Computed values

reaction Ru(dmbd)(CO)3* + O* → Ru(dmbd)(CO)2* + CO2* on Ru(0001) precovered with 5.0 O per nm², 1.59 nm² cell, dmbd: 2,3-dimethylbutadiene / optB88-vdW//rev-vdW-DF2 (remark: the same calculation in rev-vdW-DF2 missed its lab check on clean surfaces' barriers; only an estimate, as no saddle converged; the clean surface's cell may differ in width; the clean surface's value is doubtful) / change in transition-state energy from the clean surface, with both energies relative to the gas 1.38 eV
In-Ga-Zn oxide (amorphous, 1:2:1 metal atomic ratio), Ga atom (bonded to 4 O; 3.56 Å from the defect) at interstitial H (charge -1; as a hydroxyl; nearest metals Zn at 2.3 Å, Zn at 2.4 Å, Ga at 2.5 Å, In at 2.7 Å and In at 3.0 Å) / r²SCAN (remark: such values missed their lab check; a learned potential made the glass; metals trap two of the electrons, and in HSE06 such forms are almost never as stable as charge +1) / ⁷¹Ga QCC (C_Q) -9.2 MHz / ηQ 0.36